First-principles data

When a short-circuited TiB$_2$(0001)/Hf$_{0.5}$Zr$_{0.5}$O$_2$(001)/TiB$_2$(0001) capacitor with a polar Pca2_1 film and Ti-terminated electrodes (8-cation-plane slab with ordered cations, TiB$_2$ in the AlB$_2$ structure epitaxially strained to the slab, atomically abrupt contacts, no domain walls, zero of polarization at cubic fluorite) is calculated with RPBE on r2SCAN+rVV10 geometries (remark: not checked against measurements; a band edge is near the Fermi level in r2SCAN+rVV10, so carriers may spill into the film), the out-of-plane electric field in the film (negative if it opposes the polarization) is -3.7 MV/cm.
When a short-circuited bottom SrRuO$_3$(001) (SrO-terminated) / tetragonal P4mm BaTiO$_3$(001) / top Al(001) capacitor (slab of 17 cation planes, TiO$_2$-terminated, cubic perovskite SrRuO$_3$ and fcc Al strained to fit the film, sharp single-domain model, P directed toward the bottom interface) is calculated with r2SCAN+rVV10 (remark: not checked against measurements; an electrode reconstructed; sensitive to spin; carriers spilled into the film in r2SCAN+rVV10, so barriers and fields reflect a pinned band edge, not the interface), the out-of-plane electric field in the film (negative if it opposes the polarization) is 1.2 MV/cm.
When a shorted capacitor of wurtzite Ga0.67Sc0.33N (0001) between Ni-ended NiAl(001) electrodes (8 cation planes thick, ordered alloy with zigzag chains of the rarer cation, CsCl-type NiAl strained to fit the film, abrupt single-domain model) is calculated with RPBE on r2SCAN+rVV10 geometries (remark: not checked against measurements), the out-of-plane electric field in the film (negative if it opposes the polarization) is -2.2 MV/cm.
When a polar Pca2_1 HfO$_2$(111) slab between the (0001) faces of two ruthenium electrodes shorted together (6 cation planes thick, hcp Ru strained to fit the film, abrupt single-domain model, polarization counted from cubic fluorite, with 1 O removed for each outermost cation at its top interface, polarized away from the top interface) is calculated with LDA on r2SCAN+rVV10 geometries (remark: not checked against measurements), the out-of-plane electric field in the film (negative if it opposes the polarization) is 2.5 MV/cm.
When a wurtzite ZnO(0001) capacitor with shorted CoAl(110) electrodes (8 cation planes thick, CsCl-type CoAl strained to fit the film, single domain) is calculated with PBEsol on r2SCAN+rVV10 geometries (remark: not checked against measurements; an interface reacted; carriers spilled into the film in r2SCAN+rVV10, so barriers and fields reflect a pinned band edge, not the interface), the out-of-plane electric field in the film (negative if it opposes the polarization) is 5.4 MV/cm.
We ran r2SCAN+rVV10 on a polar orthorhombic Hf$_{0.5}$Zr$_{0.5}$O$_2$(111) thin film (space group Pca2_1) with rhodium (111) top and bottom electrodes shorted together (6 cation planes thick, ordered alloy, fcc Rh strained to fit the film, abrupt single-domain model, polarization counted from cubic fluorite, with 1/2 F added for each outermost cation at its top interface, polarized away from the top interface) (remark: not checked against measurements) and found that its out-of-plane electric field in the film (negative if it opposes the polarization) is 0.6 MV/cm.
We ran LDA on r2SCAN+rVV10 geometries on a polar Pca2_1 HfO$_2$(001) slab between the (110) faces of two tungsten electrodes shorted together (8 cation planes thick, bcc W strained to fit the film, abrupt single-domain model, polarization counted from cubic fluorite, with 1/2 H added for each outermost cation at its top interface, polarized toward the top interface) (remark: not checked against measurements) and found that its out-of-plane electric field in the film (negative if it opposes the polarization) is 1.8 MV/cm.
When a polar Pca2_1 Hf$_{0.5}$Zr$_{0.5}$O$_2$(001) slab between the (111) faces of two aluminum electrodes shorted together (8 cation planes in the ordered alloy film, lattice mismatch taken up by straining the fcc aluminum, sharp-interface monodomain model, polarization relative to the cubic fluorite parent) is calculated with self-consistent HSE06 on r2SCAN+rVV10 geometries (remark: not checked against measurements; the electrode is strained by up to 6.9%; a hybrid is unreliable in the metal), the out-of-plane electric field in the film (negative if it opposes the polarization) is 1.0 MV/cm.
We ran LDA on r2SCAN+rVV10 geometries on a shorted SrRuO$_3$(001)/PbTiO$_3$(001)/SrRuO$_3$(001) MFM stack (tetragonal P4mm ferroelectric, RuO$_2$ electrode termination) (17 cation monolayers, PbO terminal planes, cubic perovskite SrRuO$_3$ electrodes strained in-plane to the film, atomically sharp single-domain model, top-interface terminal cations all replaced by Ca, polarization directed toward the top interface) (remark: not checked against measurements; sensitive to spin; a band edge is near the Fermi level in r2SCAN+rVV10, so carriers may spill into the film) and found that its out-of-plane electric field in the film (negative if it opposes the polarization) is -3.4 MV/cm.
We ran LDA on r2SCAN+rVV10 geometries on a shorted PbZr$_{0.5}$Ti$_{0.5}$O$_3$-based FeCAP (P4mm phase, (001) orientation) with Pd(001) electrodes (17 cation layers, terminated in PbO, ordered (not random) alloy, fcc Pd strained to fit the film, single domain) (remark: not checked against measurements; an interface reacted) and found that its out-of-plane electric field in the film (negative if it opposes the polarization) is 0.6 MV/cm.
We ran r2SCAN+rVV10 on a wurtzite-phase Al$_{0.67}$Sc$_{0.33}$N(0001) layer between two molybdenum (110) contacts held at the same potential (8 cation planes thick, ordered alloy with zigzag chains of the rarer cation, bcc Mo strained to fit the film, abrupt single-domain model, with Ta in place of the metal of the electrode's first plane at its top interface, polarized toward the top interface) (remark: not checked against measurements) and found that its out-of-plane electric field in the film (negative if it opposes the polarization) is 2.4 MV/cm.
When a polar Pca2_1 Hf$_{0.5}$Zr$_{0.5}$O$_2$(001) slab between the (110) faces of two molybdenum electrodes shorted together (8 cation planes thick, ordered alloy, bcc Mo strained to fit the film, abrupt single-domain model, polarization counted from cubic fluorite, with W in place of all the outermost cations and 1 O added for each outermost cation at its top interface, polarized away from the top interface) is calculated with r2SCAN+rVV10 (remark: not checked against measurements; the film became distorted at an interface), the out-of-plane electric field in the film (negative if it opposes the polarization) is -5.6 MV/cm.
We ran TASK on r2SCAN+rVV10 geometries on a shorted capacitor of polar (Pca21) Hf0.5Zr0.5O2 (001) between W(110) electrodes (8 cation planes thick, ordered alloy, bcc W strained to fit the film, abrupt single-domain model, polarization counted from cubic fluorite, with Y in place of all the outermost cations and 1/2 O removed for each outermost cation at its top interface, polarized toward the top interface) (remark: not checked against measurements) and found that its out-of-plane electric field in the film (negative if it opposes the polarization) is -2.5 MV/cm.
We ran r2SCAN+rVV10 on a short-circuited MoN(0001)/Zn$_{0.67}$Mg$_{0.33}$O(0001)/MoN(0001) capacitor with a wurtzite film and N-terminated electrodes (abrupt-interface single-domain slab with 8 cation planes, minority cations forming ordered zigzag chains, film lattice imposed in plane on NiAs-type MoN) (remark: not checked against measurements; an electrode reconstructed; carriers spilled into the film in r2SCAN+rVV10, so barriers and fields reflect a pinned band edge, not the interface) and found that its out-of-plane electric field in the film (negative if it opposes the polarization) is -2.8 MV/cm.
When a shorted capacitor of polar (Pca21) ZrO2 (001) between Ti-ended TiB2(0001) electrodes (8 cation planes thick, AlB2-type TiB2 strained to fit the film, abrupt single-domain model, polarization counted from cubic fluorite) is calculated with RPBE on r2SCAN+rVV10 geometries (remark: not checked against measurements; the film became distorted at an interface), the out-of-plane electric field in the film (negative if it opposes the polarization) is -2.0 MV/cm.
We ran r2SCAN+rVV10 on a shorted capacitor of tetragonal (P4mm) BaTiO3 (001) on SrO-ended SrRuO3(001) and under SrO-ended SrMoO3(001) (17 cation planes thick, ending in TiO2, cubic perovskite SrRuO3 and cubic perovskite SrMoO3 strained to fit the film, abrupt single-domain model, polarized away from the top interface, reached by spontaneous reversal from the opposite polarity) (remark: not checked against measurements; sensitive to the k-mesh; sensitive to spin; a band edge is near the Fermi level in r2SCAN+rVV10, so carriers may spill into the film) and found that its out-of-plane electric field in the film (negative if it opposes the polarization) is -0.6 MV/cm.
We ran RPBE on r2SCAN+rVV10 geometries on a shorted capacitor of polar (Pca21) HfO2 (001) between C-ended TaC(111) electrodes (8 cation planes thick, rock-salt TaC strained to fit the film, single domain, polarization counted from cubic fluorite) (remark: not checked against measurements; an electrode reconstructed; an interface reacted) and found that its out-of-plane electric field in the film (negative if it opposes the polarization) is 5.0 MV/cm.
When a shorted capacitor of tetragonal (P4mm) BaTiO3 (001) between VN(001) electrodes (16 cation planes thick, ending in TiO2 below and BaO above, rock-salt VN strained to fit the film, abrupt single-domain model, polarized toward the top interface) is calculated with RPBE on r2SCAN+rVV10 geometries (remark: not checked against measurements; carriers spilled into the film in r2SCAN+rVV10, so barriers and fields reflect a pinned band edge, not the interface), the out-of-plane electric field in the film (negative if it opposes the polarization) is 0.3 MV/cm.
When a polar orthorhombic Hf$_{0.5}$Zr$_{0.5}$O$_2$(111) thin film (space group Pca2_1) with platinum (111) top and bottom electrodes shorted together (6 cation planes thick, ordered alloy, fcc Pt strained to fit the film, abrupt single-domain model, polarization counted from cubic fluorite, with 1/2 O added for each outermost cation at its top interface, polarized toward the top interface) is calculated with TASK on r2SCAN+rVV10 geometries (remark: not checked against measurements; an electrode reconstructed; the film became distorted at an interface), the out-of-plane electric field in the film (negative if it opposes the polarization) is 7.0 MV/cm.
When a short-circuited IrO$_2$(100)/Hf$_{0.5}$Zr$_{0.5}$O$_2$(001)/IrO$_2$(100) capacitor with a polar Pca2_1 film and O-terminated electrodes (8 cation planes thick, ordered alloy, rutile IrO2 strained to fit the film, abrupt single-domain model, polarization counted from cubic fluorite, with 1/2 O removed and 1/2 F added for each outermost cation at its top interface, polarized toward the top interface) is calculated with r2SCAN+rVV10 (remark: not checked against measurements; an electrode reconstructed; the film became distorted at an interface), the out-of-plane electric field in the film (negative if it opposes the polarization) is -9.9 MV/cm.
When a shorted PbZr$_{0.5}$Ti$_{0.5}$O$_3$-based FeCAP (P4mm phase, (001) orientation) with Ni(001) electrodes (16 cation planes thick, ending in (Zr,Ti)O2 below and PbO above, ordered alloy, fcc Ni strained to fit the film, single domain, polarized away from the top interface) is calculated with RPBE on r2SCAN+rVV10 geometries (remark: not checked against measurements; an interface reacted; carriers spilled into the film in r2SCAN+rVV10, so barriers and fields reflect a pinned band edge, not the interface), the out-of-plane electric field in the film (negative if it opposes the polarization) is -3.9 MV/cm.
When a short-circuited ZrB$_2$(0001)/Ga$_{0.67}$Sc$_{0.33}$N(0001)/ZrB$_2$(0001) capacitor with a wurtzite film and Zr-terminated electrodes (film of 8 cation planes, ordered alloy, rarer cation arranged in zigzag chains, ZrB$_2$ in the AlB$_2$ structure strained in-plane to the film, one polarization domain) is calculated with RPBE on r2SCAN+rVV10 geometries (remark: not checked against measurements; an interface reacted; carriers spilled into the film in r2SCAN+rVV10, so barriers and fields reflect a pinned band edge, not the interface), the out-of-plane electric field in the film (negative if it opposes the polarization) is 9.7 MV/cm.
When a wurtzite-phase GaN(0001) layer between two iridium (111) contacts held at the same potential (film thickness 8 cation planes, face-centered cubic iridium strained in-plane to match the film, atomically sharp interfaces, single-domain state) is calculated with self-consistent HSE06 on r2SCAN+rVV10 geometries (remark: not checked against measurements; a hybrid is unreliable in the metal), the out-of-plane electric field in the film (negative if it opposes the polarization) is 2.8 MV/cm.
We ran LDA on r2SCAN+rVV10 geometries on a shorted capacitor of wurtzite Al0.86B0.14N (0001) between N-ended WN(0001) electrodes (8 cation planes thick, ordered alloy with zigzag chains of the rarer cation, NiAs-type WN strained to fit the film, abrupt single-domain model) (remark: not checked against measurements; the electrode is strained by up to 5.5%; an electrode reconstructed) and found that its out-of-plane electric field in the film (negative if it opposes the polarization) is 2.6 MV/cm.